DFT results

Crystal	Case	Theory	Remark	Formation energy referenced to solid Rh [eV]	Shift in adsorption energy vs. the clean surface (positive if weaker) [eV]
atomic Rh adsorbed on Rh(111) precovered with 7.9 CO per nm²	1.01 nm² surface supercell	RPBE//rev-vdW-DF2	the same calculation in rev-vdW-DF2 missed its lab check on clean surfaces	1.58	0.22